Calculations on Sr$_2$RuBiO$_6$ [Fm$\bar{3}$m] with MVS (remark: doubtful: the gap is so narrow that the bands may be crossed or inverted) yield a computed electronic band gap of 0.03 eV.
Calculations on Nb$_2$GaCl$_6$ [C2/m] with rev-vdW-DF2 yield a DOS near E$_F$ (about ±0.2 eV) of 0.170 states/eV per atom.
With r2SCAN, we obtain for BaAl$_2$TiO$_6$ [R$\bar{3}$] (remark: doubtful) a CBM effective mass of 2.62 m₀.
With MS-B86bl, we obtain for VSe$_3$ [Cmcm] (under 1 GPa pressure) a DOS near E$_F$ (about ±0.2 eV) of 0.386 states/eV per atom.
With PBEsol, we obtain for Ag7Al2 [P-3m1] an E$_f$ of -0.06 eV atom⁻¹.
Calculations on Eu$_2$HgSeTe$_2$ [I4/mmm] with SevenNet-l3i5 (machine-learned potential) yield an average volume per atom of 33.0 Å3/atom.
With PBEsol, we obtain for SrPbSn2O6 [I-42m] (+1.5% biaxial strain in the (100) plane) a CBM effective mass of 0.44 m₀.
Calculations on Ga2TeSe4 [I4/m] (-1% uniaxial strain along [001]) with GLLB-SC yield a CBM effective mass of 0.28 m₀.
Calculations on IrRhNi$_4$Al$_6$ [I4mm] with LDA yield a DOS near E$_F$ (about ±0.4 eV) of 0.448 states/eV per atom.
With PET-MAD-S 1.6 (machine-learned potential), we obtain for Zr$_3$TiTa$_2$Ge$_4$ [Amm2] an E$_f$ of -0.74 eV atom⁻¹.
Calculations on TaV2Ni6Cd3 [Cmmm] with PBEsol yield an average volume per atom of 13.4 Å3/atom.
Calculations on AuSbSn [R$\bar{3}$m] (in the CuSbSn lattice) with PBEsol yield a mean NN distance of 2.772 Å and an average distance from the Au site to its 8 nearest neighbors of 2.794 Å.